r²SCAN+rVV10 run on Cu4SeCl4 (space group I-4, #82) finished: D_calc = 4.24 g/cc, crystal binding energy relative to isolated atoms = 3.31 eV atom⁻¹, DOS(E_F) = 0.809 per eV per atom
r2SCAN run on Li15Ca5LaF28 (space group P4mm, #99) finished: D_calc = 3.19 g/cc, crystal binding energy relative to isolated atoms = 4.86 eV atom⁻¹